Calculated properties

When CrCsNaO<sub>3</sub> in Cmcm is calculated with PBE+U, the lattice constant a is 6.034 Å, the lattice constant b is 11.26 Å and the lattice constant c is 5.655 Å. We ran DFT (PBE) on MgCdS2 in P3m1 and found that its lattice constant a is 4.118 Å, its lattice constant c is 6.663 Å, its density is 3.409 g/cm³, its mean distance to the nearest neighbour is 2.493 Å, its shortest distance from S to its first shell of neighbours is 2.471 Å and its longest distance from S to its first shell of neighbours is 2.561 Å. When TiMoN2 in P-3m1 (+1% uniaxial strain along [1-100]) is calculated with DFT (PBE), the lattice constant a is 2.884 Å, the lattice constant c is 5.562 Å, the density is 7.165 g/cm³, the mean distance to the nearest neighbour is 2.149 Å, the shortest distance from N to its first shell of neighbours is 2.134 Å and the longest distance from N to its first shell of neighbours is 2.197 Å. We ran PBE+U on Co<sub>2</sub>F<sub>10</sub>MnTi in P2<sub>1</sub>/c and found that its lattice constant a is 7.793 Å, its lattice constant b is 6.591 Å, its lattice constant c is 8.701 Å and its β of the conventional cell is 117.0 °. We ran r2SCAN meta-GGA on rock-salt sodium iodide (2 GPa) and found that its lattice constant a is 6.251 Å, its density is 4.076 g/cm³, its mean distance to the nearest neighbour is 3.126 Å, its shortest distance from Na to its first shell of neighbours is 3.126 Å, its longest distance from Na to its first shell of neighbours is 3.126 Å and its change in volume is -8.800 %. When NaI (Fm-3m) at ambient pressure is measured, a = 6.46 Å (300 K) and the density is 3.67 g/cm³ (nominal density). When Ga<sub>3</sub>Os in P4<sub>2</sub>/mnm is calculated with r2SCAN meta-GGA, the lattice constant a is 6.485 Å, the lattice constant c is 6.784 Å, the density is 9.300 g/cm³ and the mean distance to the nearest neighbour is 2.453 Å. When AgMo<sub>5</sub> in P2/m is calculated with DFT (PBE), the lattice constant a is 2.702 Å, the lattice constant b is 4.495 Å, the lattice constant c is 7.959 Å, the density is 10.10 g/cm³, the mean distance to the nearest neighbour is 2.697 Å and the β of the conventional cell is 91.89 °. We ran PBE+D3(BJ) on MoS<sub>3</sub>SeTa in P3m1 (+1% equibiaxial strain in (0001)) and found that its lattice constant a is 3.292 Å, its lattice constant c is 12.10 Å, its density is 6.612 g/cm³, its mean distance to the nearest neighbour is 2.462 Å, its shortest distance from Ta to its first shell of neighbours is 2.465 Å and its longest distance from Ta to its first shell of neighbours is 2.467 Å.